First-principles data

| crystal | case | theory | remark | position of the +2/+1 charge transition level relative to the valence-band maximum of 4H-SiC [eV] |
|---|---|---|---|---|
| P on Si's site with added H near the interface of nitrided SiO2 on the polar faces of 4H-SiC | 5.8 Å into the 4H-SiC from interface 1, the Si face, (0001), of 4H-SiC against nitrided SiO2 | r2SCAN | one site in one model; a metastable level in HSE06; the passivant doesn't stay bonded at the defect; the same calculation in HSE06 missed its lab check | 1.12 |